| Crystal | Space group | System | Functional | Remark | Result |
|---|---|---|---|---|---|
| LiOsF6 | R-3 | (10-10) slab, slab thickness = 4.6 Å | WC | - | maximum local spin moment 2.069 μB |
| Co2Au10InSn3 | Cm | - | HSE | - | calculated band-gap energy 0.00 eV |
| Au4Ag5 | I4/mmm | (110) slab, slab thickness = 18.3 Å | r²SCAN | - | specific surface energy 0.94 J/m^2 |
| Cu2Al5 | I4/mmm | (101) slab, slab thickness = 8.3 Å | GGA-PBEsol | doubtful | near-Fermi-level density of states (DOS, window half-width ≈ 0.2 eV) 0.345 states/eV per atom |
| Sn4AsTe7 | P-3m1 | phosphorus-on-tellurium substitution (site 4 of 4), 1 of 21 replaced | rVV10 | - | near-Fermi-level density of states (DOS, window half-width ≈ 0.4 eV) 0.523 states/eV per atom |
| Fe2Pd8Ag | C2/m | (100) slab, slab thickness = 13.2 Å | HSE12 | doubtful: the result may have an error that comes from the set-up or the analysis | maximum local spin moment 3.899 μB |
| NiAu2Zn3 | P4/mmm | (101) slab, slab thickness = 8.6 Å | GGA-PBEsol | - | WF 4.52 eV |
| Ag5Al7 | Pm | gold-on-silver substitution (site 4 of 5), 1 of 10 replaced | r²SCAN+SOC | - | substitution energy E_sub -0.72 eV |
| Cu4Hg2SiGeS4Se4 | P1 | - | MACE-MPA-0 (machine-learned potential) | - | speed of sound (shear waves, polycrystal) 1.940 km s⁻¹; Debye temperature derived from elastic moduli 231.8 K |
| CsCuSe4 | P212121 | neutral argon interstitial, 48 atoms per supercell, pure elements as reference | r²SCAN+rVV10 | doubtful: it includes the strain energy of another functional's geometry | E_f 1.06 eV |
| HfFeP | Pnma | sulfur-on-phosphorus substitution, 1 of 8 replaced | r²SCAN | - | a-axis lattice constant 6.215 Å; b-axis lattice constant 3.702 Å; c-axis lattice parameter 6.972 Å; average distance from the dopant site to its 9 nearest neighbors 2.498 Å; lattice volume change on a per-atom basis -0.397 % |
| Pd2Rh2Ni | Cm | - | GGA-PBEsol | - | near-Fermi-level density of states (DOS, window half-width ≈ 0.4 eV) 1.680 states/eV per atom; DOS spin polarization near E_F -5.46 %; maximum local spin moment 0.412 μB; enthalpy of mixing ΔH_mix from the I4/m end members Rh4Ni and Pd4Ni 61.00 meV atom⁻¹ |
| ScGeTaO6 | P42nm | hafnium-on-scandium substitution, 1 of 4 replaced | GGA-PBEsol | - | calculated largest spacing between adjacent energy levels near the Fermi level 2.190 eV; calculated E_gap (HOMO-LUMO) 0.000 eV |
| YPd4Zn8 | C2/m | neutral Zn vacancy (12-fold site), 26-atom cell | r²SCAN | - | near-Fermi-level density of states (DOS, window half-width ≈ 0.4 eV) 0.434 states/eV per atom |
| Rb2PdHg2Cl8 | C2/m | neutral Hg-on-Rb antisite, 26-atom cell | optB88-vdW | doubtful: the moment doesn't fit the electron count, so bands are partly filled on this k-mesh | calculated largest spacing between adjacent energy levels near the Fermi level 0.473 eV; calculated E_gap (HOMO-LUMO) 0.000 eV |
| BaZn2Sb2 | P4/nmm | (100) surface, 12.6 Å film | GGA-PBEsol | doubtful | near-Fermi-level density of states (DOS, window half-width ≈ 0.2 eV) 0.380 states/eV per atom |
| V2Mn3Ru3 | R3m | neutral manganese-site vacancy (next to 1 Mn, 7 Ru and 6 V), 32 atoms per supercell, pure elements as reference | GGA-PBEsol | doubtful | E_f 1.54 eV |
| Ca2In8Sn | Cmmm | scandium-on-calcium substitution, 1 of 6 replaced | r²SCAN | - | substitution energy E_sub 0.19 eV |
| SrMgAu5 | I-4m2 | - | GGA-PBEsol | - | heat of formation -0.53 eV atom⁻¹ |
| CsCdBiBr6 | P312 | indium-on-cadmium substitution, 1 of 6 replaced | r²SCAN+D4 | - | calculated largest spacing between adjacent energy levels near the Fermi level 2.065 eV; calculated E_gap (HOMO-LUMO) 0.540 eV |
| CuIn2Se3Cl | P1 | neutral indium-site vacancy (site 2 of 2), 35 atoms per supercell, pure elements as reference | r²SCAN+rVV10 | doubtful: it includes the strain energy of another functional's geometry | E_f 2.81 eV |
| Y2Fe2CSi2 | C2/m | - | GGA-PBEsol | - | Debye temperature derived from elastic moduli 525.2 K |
| ScGa2AlN4 | Pm | - | GGA-PBEsol | - | ε_s 11.0 |
| MnCo4Pd | P2/m | platinum-on-palladium substitution, 1 of 6 replaced | GGA-PBEsol | - | substitution energy E_sub -0.46 eV |